Calculated properties

[transition-state theory with Eckart tunneling on ωB97M-V//ωB97X-D3(BJ)] gas-phase reaction Si(OCH3)3(CH2CH2CH3) + Si(OH)2(OSiH3)2 → Si(OCH3)2(CH2CH2CH3)(OSi(OH)(OSiH3)2) + CH3OH, second reactant: a molecular model of a geminal silanol; surface modeled: silica (remark: not checked against measurements): log₁₀ of the rate coefficient in cm³ molecule⁻¹ s⁻¹ at 100 °C in the high-pressure limit = -26.8, log₁₀ of the rate coefficient in cm³ molecule⁻¹ s⁻¹ at 200 °C in the high-pressure limit = -25.0, log₁₀ of the rate coefficient in cm³ molecule⁻¹ s⁻¹ at 300 °C in the high-pressure limit = -23.8, log₁₀ of the rate coefficient in cm³ molecule⁻¹ s⁻¹ at 400 °C in the high-pressure limit = -22.9
[transition-state theory with Eckart tunneling on ωB97M-V//ωB97X-D3(BJ)] gas-phase reaction Hf(CH3)2Cp2 + Si(OH)(OSiH3)3 → Hf(OSi(OSiH3)3)(CH3)2Cp + CpH, second reactant: a molecular model of a lone silanol; surface modeled: silica (remark: not checked against measurements; part of the path wasn't followed, so the barrier may be higher): log₁₀ of the rate coefficient in cm³ molecule⁻¹ s⁻¹ at 100 °C in the high-pressure limit = -25.2, log₁₀ of the rate coefficient in cm³ molecule⁻¹ s⁻¹ at 200 °C in the high-pressure limit = -23.7, log₁₀ of the rate coefficient in cm³ molecule⁻¹ s⁻¹ at 300 °C in the high-pressure limit = -22.7, log₁₀ of the rate coefficient in cm³ molecule⁻¹ s⁻¹ at 400 °C in the high-pressure limit = -21.9
[transition-state theory with Eckart tunneling on PW6B95-D3(BJ)//ωB97X-D3(BJ)] gas-phase ligand exchange Ru(acac)2(CO)2 + Si2H6 → RuH(acac)(CO)2 + CH3C(O)CHC(CH3)OSiH2SiH3, acac: acetylacetonate (remark: not checked against measurements; part of the path wasn't followed, so the barrier may be higher): log₁₀ of the rate coefficient in cm³ molecule⁻¹ s⁻¹ at 100 °C in the high-pressure limit = -29.0, log₁₀ of the rate coefficient in cm³ molecule⁻¹ s⁻¹ at 200 °C in the high-pressure limit = -25.9, log₁₀ of the rate coefficient in cm³ molecule⁻¹ s⁻¹ at 300 °C in the high-pressure limit = -23.9, log₁₀ of the rate coefficient in cm³ molecule⁻¹ s⁻¹ at 400 °C in the high-pressure limit = -22.5
[transition-state theory with Eckart tunneling on PBE0-D3(BJ)//ωB97X-D3(BJ)] gas-phase silylation Al(CH3CH(CH3)O)(CH3)2 + SiH4 → Al(SiH3)(CH3)2 + CH3CH(CH3)OH (remark: not checked against measurements): log₁₀ of the rate coefficient in cm³ molecule⁻¹ s⁻¹ at 100 °C in the high-pressure limit = -27.9, log₁₀ of the rate coefficient in cm³ molecule⁻¹ s⁻¹ at 200 °C in the high-pressure limit = -24.8, log₁₀ of the rate coefficient in cm³ molecule⁻¹ s⁻¹ at 300 °C in the high-pressure limit = -22.8, log₁₀ of the rate coefficient in cm³ molecule⁻¹ s⁻¹ at 400 °C in the high-pressure limit = -21.3
[transition-state theory with Eckart tunneling on r2SCAN-D4//ωB97X-D3(BJ)] gas-phase reaction Hf(CH3)2Cp2 + SiH(NH2)3 → HfH(CH3)Cp2 + Si(CH3)(NH2)3, second reactant: a molecular model of a hydride on nitride; surface modeled: silicon nitride (remark: not checked against measurements): log₁₀ of the rate coefficient in cm³ molecule⁻¹ s⁻¹ at 100 °C in the high-pressure limit = -27.3, log₁₀ of the rate coefficient in cm³ molecule⁻¹ s⁻¹ at 200 °C in the high-pressure limit = -25.2, log₁₀ of the rate coefficient in cm³ molecule⁻¹ s⁻¹ at 300 °C in the high-pressure limit = -23.8, log₁₀ of the rate coefficient in cm³ molecule⁻¹ s⁻¹ at 400 °C in the high-pressure limit = -22.9
[transition-state theory with Eckart tunneling on PW6B95-D3(BJ)//ωB97X-D3(BJ)] gas-phase reaction Al(CH3CH(CH3)O)(CH3)2 + Si(NH2)4 → Al(CH3CH(CH3)O)(CH3)(NH2) + Si(CH3)(NH2)3, second reactant: a molecular model of an amino group; surface modeled: silicon nitride (remark: not checked against measurements; the pair has a much lower bound form, so the molecule may stay on the site instead; another of the model's groups binds in the highest saddle, which may lie too low): log₁₀ of the rate coefficient in cm³ molecule⁻¹ s⁻¹ at 100 °C in the high-pressure limit = -20.9, log₁₀ of the rate coefficient in cm³ molecule⁻¹ s⁻¹ at 200 °C in the high-pressure limit = -20.2, log₁₀ of the rate coefficient in cm³ molecule⁻¹ s⁻¹ at 300 °C in the high-pressure limit = -19.7, log₁₀ of the rate coefficient in cm³ molecule⁻¹ s⁻¹ at 400 °C in the high-pressure limit = -19.4
[transition-state theory with Eckart tunneling on r2SCAN-D4//ωB97X-D3(BJ)] gas-phase protolysis CoCp2 + N2H4 → Co(NH2NH)Cp + CpH (remark: the same calculation in ωB97M-V missed its lab check on rates): log₁₀ of the rate coefficient in cm³ molecule⁻¹ s⁻¹ at 100 °C in the high-pressure limit = -27.0, log₁₀ of the rate coefficient in cm³ molecule⁻¹ s⁻¹ at 200 °C in the high-pressure limit = -24.2, log₁₀ of the rate coefficient in cm³ molecule⁻¹ s⁻¹ at 300 °C in the high-pressure limit = -22.4, log₁₀ of the rate coefficient in cm³ molecule⁻¹ s⁻¹ at 400 °C in the high-pressure limit = -21.1
[transition-state theory with Eckart tunneling on PW6B95-D3(BJ)//ωB97X-D3(BJ)] gas-phase oxidative addition Rh(MeCp) + NH3 → RhH(MeCp)(NH2) (remark: the same calculation in ωB97M-V missed its lab check on rates; needs a change of spin, so may be far slower; may be far slower at low pressure): triplet-channel log₁₀[k_∞(100 °C)/(cm³ molecule⁻¹ s⁻¹)] = -15.9, triplet-channel log₁₀[k_∞(200 °C)/(cm³ molecule⁻¹ s⁻¹)] = -15.4, triplet-channel log₁₀[k_∞(300 °C)/(cm³ molecule⁻¹ s⁻¹)] = -15.0, triplet-channel log₁₀[k_∞(400 °C)/(cm³ molecule⁻¹ s⁻¹)] = -14.7
[transition-state theory with Eckart tunneling on PBE0-D3(BJ)//ωB97X-D3(BJ)] gas-phase formation of RuClF4 and SiH2ClF from RuF5 and SiH2Cl2 via ligand exchange (remark: not checked against measurements; overstated, as the saddle lies below the reactants): log₁₀ of the rate coefficient in cm³ molecule⁻¹ s⁻¹ at 100 °C in the high-pressure limit = -9.6, log₁₀ of the rate coefficient in cm³ molecule⁻¹ s⁻¹ at 200 °C in the high-pressure limit = -9.9, log₁₀ of the rate coefficient in cm³ molecule⁻¹ s⁻¹ at 300 °C in the high-pressure limit = -10.6, log₁₀ of the rate coefficient in cm³ molecule⁻¹ s⁻¹ at 400 °C in the high-pressure limit = -11.2
[transition-state theory with Eckart tunneling on PW6B95-D3(BJ)//ωB97X-D3(BJ)] gas-phase oxidative addition Pt(CH3)2(cod) + SiH2Cl2 → PtH(SiHCl2)(CH3)2(cod), cod: 1,5-cyclooctadiene (remark: the same calculation in ωB97M-V missed its lab check on rates; may be far slower at low pressure): log₁₀ of the rate coefficient in cm³ molecule⁻¹ s⁻¹ at 100 °C in the high-pressure limit = -23.0, log₁₀ of the rate coefficient in cm³ molecule⁻¹ s⁻¹ at 200 °C in the high-pressure limit = -21.6, log₁₀ of the rate coefficient in cm³ molecule⁻¹ s⁻¹ at 300 °C in the high-pressure limit = -20.6, log₁₀ of the rate coefficient in cm³ molecule⁻¹ s⁻¹ at 400 °C in the high-pressure limit = -19.9
[transition-state theory with Eckart tunneling on PBE0-D3(BJ)//ωB97X-D3(BJ)] gas-phase conversion of TiF4 to TiF3I via protonolysis by HI with release of HF (remark: the same calculation in ωB97M-V missed its lab check on rates): log₁₀ of the rate coefficient in cm³ molecule⁻¹ s⁻¹ at 100 °C in the high-pressure limit = -20.9, log₁₀ of the rate coefficient in cm³ molecule⁻¹ s⁻¹ at 200 °C in the high-pressure limit = -19.2, log₁₀ of the rate coefficient in cm³ molecule⁻¹ s⁻¹ at 300 °C in the high-pressure limit = -18.0, log₁₀ of the rate coefficient in cm³ molecule⁻¹ s⁻¹ at 400 °C in the high-pressure limit = -17.1
[transition-state theory with Eckart tunneling on ωB97M-V//ωB97X-D3(BJ)] gas-phase silylation reaction ZnCl2 + Si2H6 → Zn(SiH3)Cl + SiH3Cl (remark: not checked against measurements): log₁₀ of the rate coefficient in cm³ molecule⁻¹ s⁻¹ at 100 °C in the high-pressure limit = -29.9, log₁₀ of the rate coefficient in cm³ molecule⁻¹ s⁻¹ at 200 °C in the high-pressure limit = -26.4, log₁₀ of the rate coefficient in cm³ molecule⁻¹ s⁻¹ at 300 °C in the high-pressure limit = -24.0, log₁₀ of the rate coefficient in cm³ molecule⁻¹ s⁻¹ at 400 °C in the high-pressure limit = -22.3